| Formula | Space group | System | Functional | Remark | Result |
|---|---|---|---|---|---|
| Dy5S7 | C2/m | - | r2SCAN | - | real dielectric function ε1(633 nm) 4.3; optical dielectric constant (imaginary part, 633 nm) 1.3 |
| K4SiS4 | P4_2/nmc | - | r2SCAN+rVV10 | - | hole effective mass in the ab plane 5.3 m₀; mh* (∥ c) 15 m₀ |
| PtNi2 | Cmcm | - | r2SCAN | - | spontaneous magnetization 0.63 T; spin polarization at EF -75 % |
| C4H2O4Pb | P2_1/c | - | HSE06 | - | calculated band gap 4.41 eV |
| InAu3Sc2 | P-3m1 | - | r2SCAN | - | 5p orbital population per In atom (occupied states) 2.7; indium 5p band centre (filled states only, Fermi level at zero) -3.33 eV |
| YPO | Pnma | - | r2SCAN | metallic, and in good metals electrons carry most of the heat | B/G ratio 1.31; speed of longitudinal sound waves 7.20 km/s; sound velocity vT (shear mode) 4.43 km/s; average acoustic velocity 4.89 km/s; Debye temp. 596 K; theoretical minimum κL 1.5 W m-1 K-1 |
| Pd3MgLa2Sb4 | P-4m2 | - | r2SCAN | - | first-neighbor distance r(Pd–Sb) 2.62 Å; first-neighbor distance r(Mg–Sb) 2.80 Å; first-neighbor distance r(La–Sb) 3.46 Å |
| Sr2ZnAsN | P21/m | - | HSE06 | - | calculated band gap 1.51 eV |
| YMgGa3 | Cmcm | - | r2SCAN | - | principal component of the electric field gradient at the yttrium site -1.65 ×10²¹ V/m²; asymmetry parameter of the electric field gradient at Y 0.10; principal component of the electric field gradient at the magnesium site -1.32 ×10²¹ V/m²; asymmetry parameter of the electric field gradient at Mg 0.21; absolute value of eQV_zz/h at the magnesium nucleus 6.37 MHz; highest zero-field quadrupole resonance frequency of the Mg nuclei 1.90 MHz |
| Ni6Ge2As | P-62m | - | r2SCAN | - | Bader volume averaged over Ni sites 11.2 Å3; Bader volume averaged over Ge sites 13.5 Å3; Bader volume averaged over As sites 13.7 Å3 |
| AuInSnSe3 | Cmcm | - | r2SCAN+rVV10 | - | band gap pressure coefficient -151 meV/GPa; calculated band-gap deformation potential dE_g/d ln V 6.28 eV; calculated direct-gap volume deformation potential aV 4.44 eV; bulk modulus under hydrostatic loading 41.7 GPa |
| Zn2Mg15Ba2 | R-3m | - | r2SCAN | - | Bader volume averaged over Ba sites 31.9 Å3; Bader volume averaged over Mg sites 19.4 Å3; Bader volume averaged over Zn sites 32.9 Å3 |
| ZnCu3La | I4mm | - | r2SCAN | - | width of the energy range where the principal components of Re ε differ in sign 0.00 eV; ⟨ε2^inter⟩ (800–2500 nm) 51 |
| Bi2MgBaRb2 | Pmc2_1 | - | r2SCAN+rVV10 | - | first-neighbor distance r(Mg–Bi) 3.06 Å; first-neighbor distance r(Ba–Bi) 3.53 Å; first-neighbor distance r(Rb–Bi) 3.55 Å |
| CsRbN6 | I422 | - | r2SCAN shifted to the HSE06 gap | - | static index of refraction (electronic only) 1.72; clamped-ion dielectric permittivity ε(∞) 2.95; refractive index at 589 nm 1.75; long-wavelength birefringence 0.342; birefringence Δn at 589 nm 0.378; Abbe value 28 |
| Ta6FeRu5 | Immm | 99Ru Mössbauer spectrum | r2SCAN | - | mean IS (vs. metallic Ru) 0.01 mm/s |
| BaSr | Cmmm | - | r2SCAN | - | spontaneous magnetization 0.009 T; spin polarization at EF 5 % |
| BiGeTe3 | P-31m | - | HSE06 | - | calculated band gap 0.75 eV |
| HgMgSeS | R3m | - | r2SCAN+rVV10 | - | Bader volume averaged over Mg sites 6.8 Å3; Bader volume averaged over Hg sites 25.8 Å3; Bader volume averaged over Se sites 32.5 Å3; Bader volume averaged over S sites 37.6 Å3 |
| EuLiGe2 | Pnma | - | r2SCAN | - | CIE L* 68; CIELAB a* (+ red, − green) -2; CIELAB b* -2; chroma (C*ab) 3 |
| VAs3O9 | Cc | - | r2SCAN+U | - | mean atomic volume 13.7 Å³ per atom |
| ZnAuSrBa | F-43m | - | r2SCAN | - | Bader volume averaged over Ba sites 28.3 Å3; Bader volume averaged over Sr sites 21.7 Å3; Bader volume averaged over Au sites 39.4 Å3; Bader volume averaged over Zn sites 32.9 Å3 |
| Au2Nb4Ta3 | C2/m | - | r2SCAN | - | volume-normalized absorption cross section of a small nanosphere in water (400–700 nm) 13 μm²/μm³; volume-normalized absorption cross section of a small nanosphere in water (700–1350 nm) 3.9 μm²/μm³ |
| ThPr2S5 | Pnma | - | r2SCAN | - | conduction-band effective mass 0.68 m₀ |